In2Ge2O5 (P-3m1, no. 164); r²SCAN+rVV10; volume 13.3 Å³/atom